Simulation summary

Calculations on Cs6CdPb8 (Pa-3) (temperature: 300) with Boltzmann equation in r²SCAN+rVV10 yield an average phonon broadening relative to mode frequency at 300 K from the BTE with the r2SCAN functional of 8.21 %. Calculations on Au7InGa3Rh3O14 (P63) (temperature: 300, grain: 50) with Boltzmann equation in r²SCAN yield an average phonon broadening relative to mode frequency at 300 K from the BTE with the r2SCAN functional of 0.98 % and an average lattice thermal conductivity at 300 K for a grain size of 50 nm (r2SCAN) of 4.6 W/m·K.